First-principles data

The C-Be pair (C_O–Be_Ga) in β-Ga2O3 (C2/m, No. 12) (charge 0, spin 1/2, on the Ga site with 4 O at a mean 1.84 Å and the O site with 3 Ga at a mean 1.87 Å, about C1 symmetry, nucleus: Ga with 4 O at 1.81 to 2.01 Å, 2.83 Å from the atom with the most spin) was studied in DD-PBE0 on HSE06 geometries (remark: this charge is never the stable one; the isotropic part lacks core polarization), where its ⁶⁹Ga isotropic hyperfine coupling equals 87.4 MHz and its anisotropic part (A∥ − a_iso)/2 of the ⁶⁹Ga hyperfine interaction equals 5.99 MHz. Within r2SCAN on HSE06 geometries, the Si-Cd pair (Si_Ga–Cd_Ga) in wurtzite GaN (charge +1, spin 1/2, about C1 symmetry, nucleus: Ga with 4 N at 1.93 to 1.95 Å, 1.95 Å from the atom with the most spin, the lower in isotropic coupling's size of 2 such) (remark: the isotropic part lacks core polarization; in a test radical the isotropic part was over 25% off the all-electron value) is found to have a ⁶⁹Ga isotropic hyperfine coupling of -72.9 MHz and an anisotropic part (A∥ − a_iso)/2 of the ⁶⁹Ga hyperfine interaction of 1.81 MHz. A Hf atom occupying a Ga lattice site in zinc-blende GaAs (charge 0, spin 1/2, about D2 symmetry, nucleus: Ga with 4 As at 2.44 to 2.45 Å, 8.04 Å from the atom with the most spin, mean of 4 alike) was studied in r2SCAN on HSE06 geometries (remark: another electronic state than HSE06's; the isotropic part lacks core polarization; in a test radical the isotropic part was over 25% off the all-electron value), where its ⁶⁹Ga isotropic hyperfine coupling equals 14.2 MHz and its anisotropic part (A∥ − a_iso)/2 of the ⁶⁹Ga hyperfine interaction equals 0.48 MHz. Within r2SCAN on HSE06 geometries, N on O's site next to N on O's site in InGaZnO4 (P2/m) (Ga and Zn ordered in rows, charge -1, spin 1/2, on the O site with 2 Ga and 2 Zn at a mean 2.03 Å and the O site with 2 Ga and 2 Zn at a mean 2.03 Å, about C1 symmetry, nucleus: Ga with 2 N at 1.87 to 1.94 Å and 2 O at 1.90 to 1.98 Å, 1.94 Å from the atom with the most spin) (remark: the isotropic part lacks core polarization; in a test radical the isotropic part was over 25% off the all-electron value) is found to have a ⁶⁹Ga isotropic hyperfine coupling of -101 MHz and an anisotropic part (A∥ − a_iso)/2 of the ⁶⁹Ga hyperfine interaction of -1.93 MHz. Within r2SCAN on HSE06 geometries, a W atom occupying a Ga lattice site in zinc-blende GaP (charge +1, spin 1, about Td symmetry, nucleus: Ga with 4 P at 2.36 to 2.37 Å, 7.71 Å from the atom with the most spin, mean of 12 alike) (remark: the isotropic part lacks core polarization; in a test radical the isotropic part was over 25% off the all-electron value) is found to have a ⁶⁹Ga isotropic hyperfine coupling of 2.56 MHz and an anisotropic part (A∥ − a_iso)/2 of the ⁶⁹Ga hyperfine interaction of 0.25 MHz.